BaCaN12 (space group Pm) by r2SCAN (remark: doubtful: the cell and its end members may not have kept one structure) → energy of mixing from BaN6 and CaN6 in the P21/m structure 21.23 meV/atom